We ran scalar-relativistic MP2 on an isolated neutral Ar–Rb atom pair (lowest-energy electronic solution found, vs. two non-interacting atoms) (remark: not checked against measurements) and found that its interatomic potential energy U(r) at r = 0.4 Å is 2422.7 eV, its interatomic potential energy U(r) at r = 0.45 Å is 1747.0 eV, its interatomic potential energy U(r) at r = 0.5 Å is 1270.1 eV, its interatomic potential energy U(r) at r = 0.6 Å is 729.6 eV, its interatomic potential energy U(r) at r = 0.7 Å is 459.9 eV and its interatomic potential energy U(r) at r = 0.8 Å is 305.9 eV.

We ran ωB97M-V/SMD//B3LYP-D4 on the aqueous cleavage of the Si-O bond of Si(CH2Cl)(OH)2-OSiH3 (a cluster model of a low-k film or a silane's monolayer) by H3PO4 (explicit solvation by 3 further H2O, 1 mol dm⁻³ etchant, by an associative mechanism) (remark: this method missed its lab check) and found that its gas-phase electronic component of the free-energy barrier at 25 °C is -41.5 kJ mol⁻¹, its continuum solvation component of the Gibbs free energy barrier at 25 °C is 54.4 kJ mol⁻¹, its ZPE contribution to ΔG‡ at 25 °C is 4.2 kJ mol⁻¹, its thermal enthalpy contribution to the Gibbs free energy of activation at 25 °C is -6.8 kJ mol⁻¹ and its entropic component of the activation free energy (−TΔS, 25 °C) is 71.7 kJ mol⁻¹.

When a substrate-free Hf0.5Zr0.5O2 film 3 cation layers thick, cut parallel to the (110) plane of the monoclinic P21/c crystal (alternating Hf and Zr planes, bare surfaces) is calculated with r²SCAN+rVV10 (remark: not checked against measurements; it may have no barrier to the lower form; only metastable), the mean cation–anion bond length in cation layer 1 (numbered from the higher-vacuum-level side) is 2.071 angstrom, the mean cation–anion bond length in cation layer 2 (numbered from the higher-vacuum-level side) is 2.140 angstrom and the mean cation–anion bond length in cation layer 3 (numbered from the higher-vacuum-level side) is 2.049 angstrom.

We ran LAK on r²SCAN geometries on a Zn atom (bonded to 3 O; to 4 O without the defect; 1.88 Å from the defect) at an O vacancy (charge 0; the missing O was bonded to 1 In and 3 Zn; nearest metals Zn at 1.7 Å, Zn at 1.9 Å, In at 2.2 Å, Zn at 2.4 Å and Zn at 3.1 Å) in amorphous In-Zn-O with In:Zn = 1:3 (remark: such values missed their lab check; a learned potential made the glass; it may ionize in a larger cell) and found that its zinc-67 quadrupolar coupling C_Q is 13.0 MHz.

We ran optB88-vdW//r²SCAN+rVV10 on the reaction Ge-H* + Si2H6 → Ge-SiH3* + SiH4 on H-terminated Si0.5Ge0.5(100)-(2×1) (one H per dimer atom) (lateral cell area: 1.22 nm²) (remark: not checked against measurements; one random arrangement of the alloy) and found that its E(adsorbed products) − E(separated reactants) is -0.73 eV, its reaction energy from the separated reactants to the separated products is -0.49 eV and its desorption energy E_des of the gas-phase product is 0.23 eV.

When an oxygen-on-nitrogen antisite (ON) in sinoite (disilicon dinitride oxide) (charge 0, spin 1/2, about C1 symmetry, nucleus: O with 2 Si at 1.62 to 1.63 Å, 1.62 Å from the atom with the most spin) is calculated with DD-PBE0 on HSE06 geometries (remark: this charge is never the stable one), the ¹⁷O isotropic hyperfine coupling constant is -38.0 MHz, the anisotropic part b of the ¹⁷O hyperfine interaction (A∥ = a_iso + 2b) is -14.5 MHz, the ¹⁷O nuclear quadrupole coupling e²Qq/h is -4.46 MHz and the spin density integrated over the atom's Voronoi cell is 0.086 electrons.

When the CH2CHCH/NiAl(110) adsorption system (Al/Ni-terminated, 6.4 Al(CH3)/nm² preadsorbed) (simulation cell of 0.94 nm² in the surface plane) is calculated with rev-vdW-DF2 (remark: the layer rearranges into a higher form than its reference, and a lower one may exist; an adsorbed state may be short-lived), the adsorbate net charge from Bader charge analysis is -1.58 e, the adsorption-induced work function change is -0.12 eV and the highest-frequency harmonic mode of the adsorbate is 3007 cm-1.

We ran ωB97X-D3(BJ) on the gas-phase reaction CoCp(CO)2 + C6H5OH → Co(OC6H5)(CO)2 + CpH (second reactant: a molecular model of a phenolic hydroxyl; surface modeled: an oxidised carbon mask, or a resist) (remark: a ground state's spin is unsure) and found that its ΔSr(T = 298 K, P = 1 bar) is 44.4 J/(mol K) and its ΣZPE(products) − ΣZPE(reactants) is -13.4 kJ mol⁻¹.

When a surface N atom (bonded to 5 Ta, and to Al of the adsorbate; 0.5 Å below the adsorbate-free surface's top heavy atom) beside intact adsorbed AlMe3 on TaN(100) (cubic, clean, distorted) (surface coverage 0.65 nm⁻²) is calculated with PBEsol ΔSCF on r²SCAN+rVV10 geometries (remark: its lab check passed, but had no case like this; the thin slab distorts; the surface is metastable, as it has a lower form; the slab is probably too thin, so it may be 0.4 eV off), the binding energy of the N 1s photoemission line (zero at the Fermi level, calibrated using one measured line) is 397.94 eV and the N 1s binding energy shift relative to the substrate peak is -0.69 eV.

When the vacancy–hydrogen complex (Vac_C–H_i) in 4H-carborundum in P6_3mc (4H polytype, charge +1, Cs symmetry, local vibrational mode: the only one, mainly a stretch of Si-H) is calculated with DFT-r2SCAN (remark: may depend on the cell's size and k-points; rough, as the stretch pulls hard on its neighbours), the Δω_harm (H→D at the defect) is -443.9 cm-1 and the harmonic isotopic frequency ratio ω_H/ωD (D substituted for the H atom of the defect) is 1.377.

When Be on Ga's site in wurtzite GaN in P63mc (charge -1, no free-carrier scattering, 1e20 defects/cm³) is calculated with PBEsol (partly with r²SCAN force constants) + T-matrix and Boltzmann transport (remark: the same calculation in r2SCAN missed its lab check on dopants that give free carriers; the defect's scattering is probably a little low), the mean defect scattering rate of 1 THz phonons is 0.040 ns⁻¹, the mean defect scattering rate of 1.5 THz phonons is 0.20 ns⁻¹, the mean defect scattering rate of 2 THz phonons is 0.63 ns⁻¹, the mean defect scattering rate of 3 THz phonons is 2.9 ns⁻¹, the mean defect scattering rate of 4 THz phonons is 13 ns⁻¹ and the mean defect scattering rate of 6 THz phonons is 57 ns⁻¹.

We ran rev-vdW-DF2 on CHOH adsorbed on Sc/Si-terminated ScSi(010) (axes c < a < b) (remark: this method missed its lab check) and found that its formation energy taking CH4(g), H2O(g) and H2(g) as reference states is 1.64 eV.

We ran HSE06 ΔSCF on r²SCAN+rVV10 geometries on a C atom (in a molecule with no bond to the surface; bonded to 3 H and S) of intact adsorbed MeSO3H on α-cristobalite SiO2(101) surface with 4.9 single silanol groups per nm² (surface coverage 0.61 nm⁻²) (remark: its lab check passed, but had no case like this) and found that its BE(C 1s) relative to E_vac of the surface prior to adsorption (single-line experimental calibration) is 291.36 eV.

We ran r²SCAN ΔSCF on r²SCAN+rVV10 geometries on a Ru atom (bonded to 8 C) of gaseous dicarbonyl(cyclopentadienyl)(ethyl)ruthenium (RuCpEt(CO)2) (one molecule in free space) (remark: its lab check passed, but lacked some of these elements; less sure for a transition metal in a compound) and found that its core-level Ru 3d5/2 binding-energy shift (relative to Ru bonded to 10 C in gaseous RuCp2) is 1.51 eV, its initial-state part of the Ru 3d5/2 shift (relative to Ru bonded to 10 C in gaseous RuCp2) is 1.57 eV and its final-state (screening) part of the Ru 3d5/2 shift (relative to Ru bonded to 10 C in gaseous RuCp2) is -0.06 eV.

We ran DFT-r2SCAN on the Σ5 (310)[001] symmetric tilt grain boundary in bcc W and found that its largest interstitial void radius, measured to the nearest nucleus is 2.23 angstrom.

When the gas-phase dissociation Ge(O)H2 → GeH2 + O is calculated with PBE0-D3(BJ)//ωB97X-D3(BJ) (remark: not checked against measurements), the bond dissociation energy D_0 is 4.44 eV.

We ran DFT-r2SCAN on the 4H polytype of SiC (P6₃mc) with arsenic substituted for 2.78% of its silicon atoms (1.3×10²¹ dopants per cm³) (charge-neutral periodic doping, quasicubic site bonded to 4 carbon atoms, cell fixed to the undoped r2SCAN lattice, dopant site symmetry 3m, no spin-orbit interaction) (remark: the same calculation in HSE06 missed its lab check; another form is close in energy, and other methods may prefer it) and found that its Fermi level with the valence band maximum set to zero is 2.922 eV, its m*_opt (electrons) is 0.458 mₑ and its bare plasma energy is 2.01 eV.

We ran r²SCAN+rVV10 on the ligand transfer F* + HCOOH → HCOO* + HF, which hands HCOO to the added Al atom (originally bonded to 5 F) on α-AlF3 (01-12) surface with one additional AlF3 unit on it (lateral cell area of 1.92 nm²) (remark: this method missed its lab check on barriers; a higher saddle may lie on the way; a lower path may exist; the barrier may be largely the molecule's release from another site) and found that its intrinsic activation energy (relative to the adsorbed reactant) is 2.24 eV, its relative energy of the transition state, with the separated reactants as zero is 0.07 eV and its reverse barrier height referenced to the adsorbed products is 1.15 eV.

When CH3Cl surface species on a CoSi2(111) slab with silicon termination is calculated with r²SCAN+rVV10//rev-vdW-DF2 (remark: the same calculation in rev-vdW-DF2 missed its lab check), the adsorption energy E_ads (negative = bound) is -0.30 eV and the formation energy taking CH4(g), HCl(g) and H2(g) as reference states is 0.64 eV.

We ran DFT-HSE06 on a Si vacancy near the interface of SiO2 on 4H-SiC(11-20) (6.8 Å into the 4H-SiC from interface 2, at a site bonded to 4 C) (remark: one site in one model; the defect moves or rebonds away from this site; this method missed its lab check) and found that its vertical transition level for charge +2 to +1 above the VBM of 4H-SiC is 1.68 eV, its relaxation energy after the vertical transition from charge +2 to +1 is 0.36 eV, its vertical transition level for charge +1 to +2 above the VBM of 4H-SiC is 0.96 eV, its relaxation energy after the vertical transition from charge +1 to +2 is 0.37 eV and its ΔQ (+2/+1) is 0.8 amu^½ Å.

We ran transition-state theory on rev-vdW-DF2//r²SCAN+rVV10 on the reaction O-[C6H11]* + Ru(EtCp)2 → O-Ru(EtCp)* + [C6H11]EtCp (Ru(EtCp)2 = bis(ethylcyclopentadienyl)ruthenium) at a full inhibitor layer of 3-hexyne (bound by hexyne + H* → C6H11*; 2.7 per nm²) on amorphous TiO2 with 4.1 OH per nm² (1.46 nm² cell, gas at 10 Pa) (remark: not checked against measurements; one patch of a glass that a learned potential made; the separated products may be too high; with estimated vibrations) and found that its activation energy from the local Arrhenius slope for gaseous product desorption at 250 °C is 0.91 eV and its log10 of the rate coefficient for desorption of the gaseous product in s⁻¹ at 250 °C is 8.1.

When gaseous C6F6 (name: hexafluorobenzene) is calculated with r²SCAN-D4//ωB97X-D3(BJ) (remark: this method's mean absolute error is over its lab check's limit), the vertical ionization energy is 9.72 eV and the adiabatic electron affinity is 0.64 eV.

When the silver–hydrogen complex (Ag_Si–H_i) in diamond cubic elemental silicon (charge -1, Cs symmetry, local vibrational mode: the highest of 2, mainly a stretch of Si-H) is calculated with DFT-r2SCAN, the fraction of the mode's kinetic energy localized on the defect's H atom is 0.97, the squared amplitude of the normalized mass-weighted eigenvector on a Si atom 1.55 Å from the defect H is 0.03 and the angle of the mode eigenvector to a ⟨111⟩ axis at the defect's hydrogen atom is 12 degrees.

We ran optB88-vdW//rev-vdW-DF2 on CHCHCHCHCH* → CHCHCHCHC* + H* on Ru(10-11) (remark: the same calculation in rev-vdW-DF2 missed its lab check) and found that its reaction barrier measured from the adsorbed reactant is 0.28 eV.